Calculated properties

Calculations on CdTe:Cu (F-43m, N_Cu = 9.0×10²⁰ cm⁻³, 6.25% of Cd sites) (regular array of uncharged dopant atoms, r2SCAN+rVV10-optimized cell of the undoped host, spin-orbit effects omitted) with DFT (r2SCAN) (remark: the same calculation in HSE06 missed its lab check) yield a theoretical band-gap change ΔE$_{g}$ for jellium hole doping of the pure host to the same carrier concentration of 0.028 eV, an upward shift of the absorption onset energy (pristine host, same hole density, uniform neutralising background) of 0.413 eV, a conductivity effective mass of the undoped host with an equal hole concentration in jellium of 0.644 m₀ and a bare plasma energy of the undoped host with the same number of holes in jellium of 1.39 eV. Calculations on C-substituted GaAlAs$_{2}$ (P-4m2, 6.25% of the As sublattice, dopant concentration 1.4×10²¹ cm⁻³) (ordered alloy supercell, periodic charge-neutral doping, pristine r2SCAN lattice constants, SOC not included) with HSE06 on r2SCAN geometries (remark: this method missed its lab check) yield a theoretical band-gap change ΔE$_{g}$ for jellium hole doping of the pure host to the same carrier concentration of -0.009 eV, an upward shift of the absorption onset energy (pristine host, same hole density, uniform neutralising background) of 0.376 eV, a conductivity effective mass of the undoped host with an equal hole concentration in jellium of 0.494 m₀ and a bare plasma energy of the undoped host with the same number of holes in jellium of 1.95 eV.